Calculated properties

1. O5PbTi2 in Pmmn, at a pressure of 4.5 GPa: r²SCAN (remark: without LO-TO splitting) top zone-centre optical mode 786 1/cm